First-principles data

Crystal & Space group & Functional & avg. NN distance at the Al site (12 neighbors) [Å] \\
\hline
CoAl2Ni & Cm & PBEsol & 2.589 \\
TiWAl$_6$ & C2/m & PBE & 2.799 \\